Calculated properties

Crystal & Theory & r2SCAN+U Reuss bulk modulus B$_{R}$ at 300 K [GPa] \\
\hline
trippkeite CuAs$_{2}$O$_{4}$ & r2SCAN+U+rVV10, Reuss's bound at 300 K & 37.9 \\